ωB97M(2)//PBE0-D3(BJ) gives the gas-phase reaction Si2Cl6 + HF → Si(SiCl3)FCl2 + HCl (remark: not checked against measurements; the barrier from the reactants' complex may be much higher) a one-step activation enthalpy at 298 K relative to the separated reactants of 107.1 kJ/mol. ωB97X-V gives the encounter complex for gas-phase conversion of MoF5 and Al(CH3)2Cl into MoClF4 and Al(CH3)2F by ligand exchange (doublet) a r(Mo–F) of the scissile bond of 2.27 Å, a Mayer bond order for the molybdenum–fluorine bond that undergoes cleavage in the reaction of 0.24, a r(Al–Cl) of the scissile bond of 2.09 Å, a Mayer bond order for the aluminum–chlorine bond that undergoes cleavage in the reaction of 1.23, a d(Mo–Cl) for the bond formed by the reaction of 4.86 Å and a Mayer bond order for the molybdenum–chlorine bond established in the course of the reaction of 0.00. rev-vdW-DF2 with spin-orbit coupling gives monolayer α-In2Se3 (tetrahedral side down) atop monolayer α-In2Se3 (tetrahedral side up) in the AcBbA BcCaB arrangement (under a vertical pressure of 4 GPa, sites lettered from the bottom, anions in capitals) (remark: not checked against measurements; a layer's own planes slip at some shifts, so it may keep its form only by symmetry) a VBM at Γ relative to the vacuum level above of -6.530 eV, a fraction of the VBM state localized on layer 1 from the bottom of 1 %, a fraction of the VBM state localized on layer 2 from the bottom of 99 %, a vacuum-aligned CBM at the Gamma point (top-side vacuum reference) of -6.052 eV, a layer-resolved CBM weight (layer 1, numbered bottom to top) of 44 % and a layer-resolved CBM weight (layer 2, numbered bottom to top) of 56 %. rev-vdW-DF2//r²SCAN+rVV10 gives the etch step (*Si)2GeCl2 + Cl(g) → (*Si)GeCl3 + *Si• (Cl• breaking the Ge-Si back bond, from the Ge side; once the site has reacted with 1 Cl2) on Si0.5Ge0.5(100)-(2×1), with one Cl on each dimer atom (at a site where one Ge atom starts bonded to Cl at 2.14, Cl at 2.24, Si at 2.37, Si at 2.46 Å, 1.22 nm² cell) (remark: not checked against measurements; includes the strain of a crowded layer; one random arrangement of the alloy; without the halogen atom's spin-orbit coupling) an adsorption energy of the unreacted molecule (negative = exothermic) of -0.41 eV. r2SCAN meta-GGA predicts that S substituting on the Cu site at the (211) twin interface in the θ phase CuAl2 (substituting on the most compressed Cu site, one solute atom per 0.74 nm²) (remark: not checked against measurements) has a segregation energy relative to a substitutional site in bulk CuAl2 (negative = favorable segregation) of 0.12 eV. GGA-PBEsol predicts that silver as a solute on the (111) face of copper (space group Fm-3m) (unreconstructed, with the B step (close-packed, with a triangular microfacet), on the vicinal (332) surface with terraces 11.7 Å wide, one Ag per 7.6 Å of step, with Ag as an adatom on the terrace, in an fcc hollow) has a z − z(unrelaxed terrace) of 1.99 Å and a shortest Ag-Cu interatomic distance of 2.52 Å. PBE0-D3(BJ)//ωB97X-D3(BJ) predicts that the gas-phase dissociation NbF5(C2H4) → NbF5 + C2H4 (remark: not checked against measurements) has a bond dissociation energy at 0 K of 0.33 eV. r²SCAN+SOC + Boltzmann transport with a constant mean free path predicts that HfOs (space group Pm-3m) (r2SCAN structure) (remark: not checked against measurements) has an orbital MR (B ⊥ I, Bλ = 100 T nm, three-axis average) of 1.3 %, an orbital MR (B ⊥ I, Bλ = 1000 T nm, three-axis average) of 63 %, a longitudinal orbital magnetoresistance Δρ/ρ at Bℓ = 100 T nm, averaged over three axes of 0.077 % and a longitudinal orbital magnetoresistance Δρ/ρ at Bℓ = 1000 T nm, averaged over three axes of 1.3 %. HSE06 hybrid DFT predicts that indium-doped wurtzite AlN (8.33% of cation sites) with dopants only in alternate basal planes (stress-free, Al44In4N48 cell) (remark: the same calculation in r2SCAN+rVV10 missed its lab check) has a piezoelectric coupling coefficient kt^2 of 6.2 %. RPBE//rev-vdW-DF2 predicts that bond cleavage in CH3I* yielding CH3* + I* on ε-TaN(10-11) terminated by N atoms (remark: not checked against measurements) has a surface reaction energy ΔE, each adsorbate in its own cell of -2.07 eV. GGA-PBEsol gives Mo/Mo(110), single adatom at a close-packed step with alternating Mo and Co edge atoms (remark: the same calculation in r2SCAN+rVV10 missed its lab check on barriers; the added element's arrangement is assumed) an upper-terrace diffusion barrier (hopping) of 0.700 eV, a diffusion barrier for hopping along the lower step edge of 0.677 eV, an energy barrier for an adatom at the upper step edge to descend by exchange with a step-edge atom of 0.325 eV and a step-edge (Ehrlich–Schwoebel) barrier for interlayer exchange, descent saddle minus terrace saddle of 0.030 eV. rev-vdW-DF2 predicts that the surface dissociation step CH3CHCH2* + * → CH3CCH2* + H* on Al/Rh-terminated RhAl(110) (remark: not checked against measurements) has a surface reaction energy ΔE, each adsorbate in its own cell of 0.39 eV.